Relaxed structures from a DFT study of Sc at the Σ5 (001) twist grain boundary in bcc Mo

They can include metastable forms and reference structures, such as a clean host or a free molecule. Learned potentials proposed many of the starting structures, and made any amorphous part.

A slab (Mo163Sc), relaxed in r2SCAN with the first 32 atoms held:
164
Lattice="9.9636 0 0 0 9.9636 0 0 0 38.3" pbc="T T F"
Mo 6.091 0.108 15.738
Mo 8.925 0.887 15.743
Mo 5.013 2.987 15.703
Mo 1.109 5.09 15.738
Mo 3.943 5.869 15.743
Mo 0.031 7.969 15.703
Mo 1.841 2.189 15.95
Mo 8.189 3.787 15.952
Mo 6.823 7.171 15.95
Mo 3.207 8.769 15.952
Mo 3.747 1.057 17.239
Mo 6.282 4.921 17.241
Mo 8.729 6.039 17.239
Mo 1.3 9.903 17.241
Mo 6.525 2.136 17.725
Mo 3.495 3.86 17.706
Mo 1.543 7.118 17.725
Mo 8.477 8.842 17.706
Mo 9.441 1.721 18.032
Mo 0.591 4.265 18.031
Mo 4.458 6.703 18.032
Mo 5.572 9.247 18.031
Mo 1.653 2.368 19.405
Mo 8.374 3.621 19.4
Mo 6.635 7.35 19.405
Mo 3.392 8.603 19.4
Mo 7.506 0.505 19.589
Mo 4.61 1.551 19.585
Mo 5.417 4.436 19.588
Mo 2.524 5.487 19.589
Mo 9.592 6.533 19.585
Mo 0.435 9.418 19.588
Mo 8.78 1.109 6.5
Mo 2.246 1.885 6.505
Mo 4.793 3.1 6.502
Mo 8.227 3.88 6.504
Mo 0.806 5.091 6.501
Mo 4.243 5.868 6.501
Mo 6.786 7.079 6.505
Mo 0.256 7.859 6.502
Mo 2.804 9.075 6.504
Mo 6.233 9.85 6.5
Mo 1.017 0.008 7.944
Mo 4.032 0.987 7.944
Mo 6.993 1.999 7.941
Mo 0.048 2.98 7.94
Mo 3.008 3.991 7.943
Mo 6.025 4.974 7.946
Mo 8.988 5.984 7.946
Mo 2.041 6.968 7.943
Mo 5.001 7.979 7.94
Mo 8.02 8.959 7.941
Mo 6.013 0.001 9.538
Mo 8.999 0.994 9.538
Mo 5.012 2.988 9.535
Mo 8.007 3.983 9.549
Mo 1.026 4.986 9.538
Mo 4.023 5.973 9.538
Mo 7.006 6.976 9.549
Mo 0.037 7.971 9.535
Mo 2.028 1.992 9.55
Mo 3.021 8.967 9.55
Mo 4.015 0.996 11.111
Mo 7.005 1.994 11.098
Mo 0.034 2.988 11.098
Mo 3.024 3.982 11.099
Mo 6.017 4.98 11.109
Mo 8.995 5.979 11.109
Mo 2.025 6.977 11.099
Mo 5.015 7.97 11.098
Mo 8.008 8.964 11.098
Mo 1.034 9.962 11.111
Mo 6.013 0.007 12.674
Mo 9 0.988 12.675
Mo 2.018 1.996 12.721
Mo 5.014 2.99 12.665
Mo 8.016 3.981 12.721
Mo 1.026 4.992 12.673
Mo 4.023 5.967 12.674
Mo 6.996 6.978 12.721
Mo 0.035 7.969 12.665
Mo 3.032 8.962 12.721
Mo 7.006 2.013 14.229
Mo 0.033 2.987 14.222
Mo 3.026 3.965 14.23
Mo 2.024 6.994 14.23
Mo 5.016 7.972 14.222
Mo 8.007 8.947 14.229
Mo 1.073 0.006 14.261
Mo 3.977 0.988 14.26
Mo 6.051 4.991 14.26
Mo 8.961 5.968 14.259
Mo 2.523 0.503 21.054
Mo 9.502 1.537 21.058
Mo 6.528 2.495 21.067
Mo 3.499 3.496 21.07
Mo 0.529 4.456 21.056
Mo 7.505 5.486 21.056
Mo 4.52 6.518 21.055
Mo 1.544 7.476 21.072
Mo 8.482 8.478 21.064
Mo 5.511 9.437 21.058
Mo 1.528 2.488 22.624
Mo 8.5 3.502 22.622
Mo 6.51 7.47 22.617
Mo 3.517 8.485 22.622
Mo 7.505 0.504 22.658
Mo 4.518 1.504 22.658
Mo 5.509 4.492 22.654
Mo 2.522 5.486 22.657
Mo 9.501 6.483 22.659
Mo 0.527 9.473 22.656
Mo 2.524 0.504 24.2
Mo 9.499 1.507 24.211
Mo 6.511 2.497 24.197
Mo 3.514 3.493 24.21
Mo 0.531 4.49 24.199
Mo 7.503 5.481 24.202
Mo 4.516 6.489 24.194
Mo 1.53 7.483 24.203
Mo 8.501 8.473 24.201
Mo 5.517 9.472 24.198
Mo 7.504 0.513 25.797
Mo 4.517 1.501 25.799
Mo 1.523 2.493 25.792
Mo 8.506 3.487 25.794
Mo 5.521 4.488 25.789
Mo 2.522 5.484 25.8
Mo 9.507 6.481 25.804
Mo 6.509 7.484 25.775
Mo 3.508 8.479 25.795
Mo 0.526 9.475 25.795
Mo 2.519 0.497 27.349
Mo 6.512 2.502 27.316
Mo 0.533 4.504 27.345
Mo 7.512 5.46 27.349
Mo 4.502 6.487 27.333
Mo 1.523 7.497 27.327
Mo 8.514 8.471 27.337
Mo 5.52 9.482 27.336
Mo 9.487 1.506 27.398
Mo 3.511 3.487 27.35
Mo 1.507 2.486 28.937
Mo 6.505 7.471 28.887
Mo 7.475 0.5 28.962
Mo 4.519 1.518 28.965
Mo 8.49 3.486 28.977
Mo 5.529 4.497 28.959
Mo 2.506 5.505 28.97
Mo 9.513 6.492 28.988
Mo 3.522 8.463 28.985
Mo 0.56 9.443 28.968
Mo 6.479 2.512 30.299
Mo 1.52 7.531 30.32
Mo 2.544 0.697 30.434
Mo 3.478 3.541 30.44
Mo 0.612 4.35 30.423
Mo 7.515 5.589 30.412
Mo 4.647 6.479 30.415
Mo 8.394 8.437 30.394
Mo 5.538 9.347 30.412
Sc 9.501 1.45 30.873
Mo 6.541 7.463 31.795
Mo 1.843 2.666 31.869

A slab (Mo163Sc), relaxed in r2SCAN with the first 32 atoms held:
164
Lattice="9.9636 0 0 0 9.9636 0 0 0 38.3" pbc="T T F"
Mo 6.091 0.108 15.738
Mo 8.925 0.887 15.743
Mo 5.013 2.987 15.703
Mo 1.109 5.09 15.738
Mo 3.943 5.869 15.743
Mo 0.031 7.969 15.703
Mo 1.841 2.189 15.95
Mo 8.189 3.787 15.952
Mo 6.823 7.171 15.95
Mo 3.207 8.769 15.952
Mo 3.747 1.057 17.239
Mo 6.282 4.921 17.241
Mo 8.729 6.039 17.239
Mo 1.3 9.903 17.241
Mo 6.525 2.136 17.725
Mo 3.495 3.86 17.706
Mo 1.543 7.118 17.725
Mo 8.477 8.842 17.706
Mo 9.441 1.721 18.032
Mo 0.591 4.265 18.031
Mo 4.458 6.703 18.032
Mo 5.572 9.247 18.031
Mo 1.653 2.368 19.405
Mo 8.374 3.621 19.4
Mo 6.635 7.35 19.405
Mo 3.392 8.603 19.4
Mo 7.506 0.505 19.589
Mo 4.61 1.551 19.585
Mo 5.417 4.436 19.588
Mo 2.524 5.487 19.589
Mo 9.592 6.533 19.585
Mo 0.435 9.418 19.588
Mo 8.779 1.109 6.5
Mo 2.245 1.884 6.504
Mo 4.792 3.1 6.501
Mo 8.227 3.88 6.504
Mo 0.806 5.091 6.501
Mo 4.243 5.867 6.501
Mo 6.786 7.078 6.504
Mo 0.256 7.859 6.501
Mo 2.803 9.074 6.504
Mo 6.233 9.849 6.5
Mo 1.017 0.008 7.944
Mo 4.032 0.987 7.944
Mo 6.993 1.999 7.941
Mo 0.048 2.98 7.94
Mo 3.008 3.991 7.943
Mo 6.025 4.974 7.946
Mo 8.987 5.984 7.946
Mo 2.041 6.968 7.943
Mo 5.001 7.979 7.94
Mo 8.019 8.959 7.941
Mo 6.013 0.001 9.538
Mo 8.999 0.994 9.538
Mo 5.011 2.988 9.534
Mo 8.007 3.983 9.549
Mo 1.025 4.986 9.538
Mo 4.023 5.973 9.538
Mo 7.005 6.976 9.549
Mo 0.037 7.971 9.534
Mo 3.02 8.967 9.55
Mo 2.028 1.992 9.55
Mo 4.015 0.996 11.111
Mo 7.005 1.994 11.098
Mo 0.034 2.988 11.098
Mo 3.024 3.982 11.099
Mo 6.017 4.98 11.109
Mo 8.995 5.979 11.109
Mo 2.025 6.977 11.099
Mo 5.015 7.971 11.098
Mo 8.007 8.964 11.098
Mo 1.034 9.962 11.111
Mo 6.013 0.007 12.674
Mo 9 0.988 12.675
Mo 2.017 1.996 12.721
Mo 5.014 2.99 12.665
Mo 8.016 3.981 12.721
Mo 1.026 4.992 12.673
Mo 4.023 5.967 12.674
Mo 6.996 6.978 12.721
Mo 0.034 7.969 12.665
Mo 3.031 8.962 12.721
Mo 7.006 2.013 14.229
Mo 0.033 2.987 14.222
Mo 3.026 3.965 14.23
Mo 2.024 6.994 14.23
Mo 5.016 7.972 14.222
Mo 8.007 8.947 14.229
Mo 1.072 0.007 14.261
Mo 3.977 0.988 14.26
Mo 6.051 4.991 14.26
Mo 8.961 5.968 14.259
Mo 2.522 0.503 21.053
Mo 9.5 1.534 21.059
Mo 6.527 2.493 21.068
Mo 3.501 3.497 21.069
Mo 0.528 4.453 21.056
Mo 7.505 5.484 21.057
Mo 4.519 6.518 21.056
Mo 1.544 7.475 21.071
Mo 8.482 8.477 21.066
Mo 5.509 9.438 21.059
Mo 1.529 2.487 22.621
Mo 8.499 3.503 22.619
Mo 6.51 7.468 22.619
Mo 3.516 8.484 22.621
Mo 7.505 0.506 22.656
Mo 4.519 1.5 22.657
Mo 5.508 4.487 22.655
Mo 2.522 5.486 22.658
Mo 9.501 6.483 22.657
Mo 0.528 9.47 22.657
Mo 2.52 0.503 24.199
Mo 9.496 1.5 24.203
Mo 6.512 2.497 24.196
Mo 3.52 3.495 24.209
Mo 0.533 4.487 24.198
Mo 7.507 5.483 24.204
Mo 4.516 6.489 24.2
Mo 1.529 7.479 24.215
Mo 8.498 8.47 24.205
Mo 5.509 9.47 24.203
Mo 7.512 0.507 25.8
Mo 4.522 1.492 25.799
Mo 1.529 2.496 25.781
Mo 8.498 3.5 25.792
Mo 5.503 4.487 25.799
Mo 2.514 5.493 25.796
Mo 9.509 6.49 25.795
Mo 6.511 7.478 25.78
Mo 3.511 8.465 25.788
Mo 0.537 9.465 25.796
Mo 2.523 0.5 27.342
Mo 9.492 1.486 27.344
Mo 6.51 2.496 27.319
Mo 3.525 3.506 27.347
Mo 0.53 4.493 27.338
Mo 7.518 5.48 27.347
Mo 4.514 6.481 27.34
Mo 8.504 8.474 27.343
Mo 5.499 9.476 27.344
Mo 1.528 7.479 27.398
Mo 1.527 2.494 28.896
Mo 6.509 7.477 28.897
Mo 7.47 0.512 28.979
Mo 4.524 1.534 28.981
Mo 8.495 3.459 28.98
Mo 5.548 4.48 28.979
Mo 2.519 5.461 28.959
Mo 9.473 6.487 28.961
Mo 3.545 8.469 28.96
Mo 0.535 9.496 28.96
Mo 6.509 2.497 30.33
Mo 2.536 0.618 30.4
Mo 9.63 1.484 30.423
Mo 3.386 3.51 30.426
Mo 0.518 4.375 30.398
Mo 7.522 5.618 30.426
Mo 4.629 6.468 30.4
Mo 8.387 8.489 30.402
Mo 5.496 9.338 30.423
Sc 1.526 7.478 30.8
Mo 1.527 2.498 31.794
Mo 6.509 7.48 31.795
